Q: What does r2SCAN meta-GGA give for Sc2Ni15Cu2 [R-3m]?
A: The Cu quadrupolar coupling constant CQ (absolute value) is 11.6 MHz and the highest zero-field quadrupole resonance frequency of the Cu nuclei is 5.79 MHz.